With HSE12, we obtain for manganese-site iron (FeMn) (14-fold site) in Mn4Co5Ni (P4/mmm, No. 123) (x_Fe = 25%) (remark: doubtful: the cell isn't fully relaxed) an electronic DOS in a window of about ±0.4 eV centered on the Fermi energy of 0.229 states/eV per atom, a spin polarisation of the electronic states near the Fermi level of -3.48 %, a net spin magnetisation per cell of 24.8 μB and a largest atomic spin magnetic moment of 4.014 μB.

Calculations on the (110) surface of LaRhGe (C2/m, No. 12) (thickness t = 8.2 Å) with HSE06 yield a calculated energy band gap of 0.00 eV.

Calculations on a neutral missing molybdenum atom (VMo) (site 4 of 4) in ordered MoS1.75Se0.25 (P3m1, No. 156) (36-atom supercell) with r²SCAN+D3(BJ) yield an average displacement of first-nearest-neighbor atoms away from the defect site of 0.071 Å and a greatest distance moved by any host atom of 0.102 Å.

With HSE06, we obtain for the (010) surface of Mg2Ta2O7 (P-1, No. 2) (thickness t = 5.1 Å) a calculated energy band gap of 5.69 eV.

With HSE06, we obtain for the (110) surface of Fe3Al2B2 (Cmmm, No. 65) (thickness t = 8.5 Å) (remark: doubtful) a vacuum work function of 4.72 eV.

With HSE06, we obtain for a neutral Nb-on-V antisite in Ta4Nb3V (P4/mmm) (32-atom cell) an electronic DOS in a window of about ±0.4 eV centered on the Fermi energy of 1.163 states/eV per atom.

With BEEF-vdW, we obtain for platinum-site molybdenum (MoPt) in platinous sulfide (PtS) (P4_2/mmc, No. 131) (substituted fraction x = 1/16) (remark: doubtful: the moment doesn't fit the electron count, so bands are partly filled on this k-mesh) a net spin magnetisation per cell of 1.063 μB and a largest atomic spin magnetic moment of 0.642 μB.

Calculations on the (10-10) surface of CaY2Ag6 (P6/mmm, No. 191) (thickness t = 7.0 Å) with PET-OMat-S (machine-learned potential) yield a specific surface energy of 0.88 J m⁻².

Calculations on Ca2RhPt3Si4 (P-4m2, No. 115) with r2SCAN yield an electronic DOS in a window of about ±0.4 eV centered on the Fermi energy of 0.384 states/eV per atom.

Calculations on mercury-site niobium (NbHg) in stannite Cu2HgSiTe4 (substituted fraction x = 1/5) with r2SCAN (remark: doubtful: the moment doesn't fit the electron count, so bands are partly filled on this k-mesh) yield a net spin magnetisation per cell of 1.5 μB and a largest atomic spin magnetic moment of 1.277 μB.

With r2SCAN, we obtain for MgIn3Sn2 (Cmmm, No. 65) an electronic DOS in a window of about ±0.2 eV centered on the Fermi energy of 0.421 states/eV per atom.

With optB88-vdW, we obtain for a neutral Mn vacancy in Rb3MnH5 (I4/mcm) (36-atom cell, from the pure elements) (remark: not the ground state; doubtful: it includes the strain energy of another functional's geometry) an E_form of 0.17 eV.

With PBEsol+D3, we obtain for aluminum-site lead (PbAl) in ordered Ga0.75Al0.25P (I2_12_12_1, No. 24) (substituted fraction x = 1/4) (remark: doubtful: it includes the strain energy of another functional's geometry) a substitutional energy of 2.47 eV.

Calculations on Sc4Co3Ge (P4/mmm, No. 123) with rMS-RPBEl yield a total magnetic moment per atom of 0.19 Bohr magnetons per atom.

Calculations on tellurium-site bismuth (Bi_Te) (site 2 of 4) in Mo3VTe8 (Pmm2, No. 25) (substituted fraction x = 1/16) with rVV10 yield a lattice constant a of 3.621 Å, a unit-cell parameter b of 13.83 Å, a cell parameter along the c axis of 6.301 Å, an average bond length at the dopant site (3 nearest neighbors) of 2.904 Å and a change in average atomic volume of -0.541 %.

Calculations on cesium-site radium (RaCs) (10-fold site) in Cs3MnI5 (I4/mcm, No. 140) (substituted fraction x = 1/12) with r2SCAN yield a lattice constant a of 10.15 Å, a cell parameter along the c axis of 16.66 Å, an average bond length at the dopant site (10 nearest neighbors) of 3.967 Å and a change in average atomic volume of -2.353 %.

With LDA+U, we obtain for an ultrathin sheet of vanadium oxymonochloride (VOCl) (Pmmn, No. 59) (layer count 1) an E_vac − E_CBM of 5.20 eV.

With PBEsol, we obtain for a neutral S interstitial in NpS (Fm-3m) (32-atom cell) a greatest distance moved by any host atom of 0.261 Å.

With HSE06, we obtain for an ultrathin sheet of CaTlI3 a calculated largest energy gap near the Fermi level of 4.148 eV and a calculated gap between the highest occupied and lowest unoccupied levels of 4.148 eV.

Calculations on the (10-10) surface of La3CSb (P6_3/mmc, No. 194) (thickness t = 18.1 Å) with r²SCAN+SOC yield a vacuum work function of 2.99 eV.

With PET-OMAD-S+D3(BJ) (machine-learned potential), we obtain for a neutral missing tellurium atom (VTe) (site 5 of 5) in Sb6STe8 (Cm, No. 8) (30-atom cell, chemical potentials of the pure elements) an E_form of 1.80 eV.

With r²SCAN+D3(BJ), we obtain for gold-site cadmium (CdAu) in Be12Au (I4/mmm, No. 139) (substituted fraction x = 1/4) an electronic DOS in a window of about ±0.4 eV centered on the Fermi energy of 0.237 states/eV per atom.

Calculations on Bi substituting for Hf (site 3 of 3) in Hf5TiN6 (P-6m2) (1 in 20) with HSE06 yield an electronic DOS in a window of about ±0.4 eV centered on the Fermi energy of 0.196 states/eV per atom.

With PBEsol, we obtain for Ba2MgPd4Sb3 (P-4m2) an electronic DOS in a window of about ±0.4 eV centered on the Fermi energy of 0.447 states/eV per atom.

Calculations on ZrPtNi4 (F-43m) with PBEsol+DMFT yield a maximum long-time d-shell magnetic moment in the paramagnetic phase of 0.160 μB, a maximum short-time (τ = 0) d-shell moment of 1.026 μB and a ratio of the quasiparticle effective mass to the band mass of 1.576.

Calculations on sulfur-site oxygen (OS) in Li6S2Se (C2/m, No. 12) (substituted fraction x = 1/8) with MACE-MPA-0 (machine-learned potential) yield a substitutional energy of -0.41 eV.

With PBEsol, we obtain for Bi2SbAu3F18 (Immm, No. 71) a D_calc of 4.955 g cm⁻³, a mean nearest-neighbour distance of 2.008 Å, a lattice constant a of 6.137 Å, a unit-cell parameter b of 8.647 Å, a cell parameter along the c axis of 18.60 Å and a mean bond length at the Sb site for 6-fold coordination of 1.914 Å.

Calculations on NpS2 (P4/nmm) with PBEsol yield an electronic DOS in a window of about ±0.2 eV centered on the Fermi energy of 1.877 states/eV per atom, a spin polarisation of the electronic states near the Fermi level of 83.91 % and a largest atomic spin magnetic moment of 3.498 μB.

With AM05, we obtain for a neutral O interstitial in RhCu4 (I4/m) (30-atom cell, Rh-rich) (remark: doubtful: it includes the strain energy of another functional's geometry) an E_form of 0.19 eV.

Calculations on the (311) surface of MgPt3 (Pm-3m) (10.6 Å film) with r2SCAN yield a vacuum work function of 4.67 eV.

Calculations on the (001) surface of Ba2SnBi2 (Immm, No. 71) (thickness t = 10.2 Å) with r2SCAN yield a specific surface energy of 0.70 J m⁻².

With LDA, we obtain for the (100) surface of ScRh2Si2 (I4/mmm) (5.9 Å film) an electronic DOS in a window of about ±0.2 eV centered on the Fermi energy of 0.516 states/eV per atom.